First-principles data

formula, symmetry, case, theory, result
FeGa, Pm-3m, on the lattice of FeAl, WC+SOC, computed E_gap 0.00 eV
lithium thiogallate (LiGaS2), I-42d, -, PET-MAD-S 1.6+D3(BJ) (machine-learned potential), arithmetic mean of the Voigt and Reuss shear moduli 23.96 GPa; VRH Young's modulus 61.77 GPa; C11 68.97 GPa; C12 32.58 GPa; C13 42.09 GPa; C33 68.23 GPa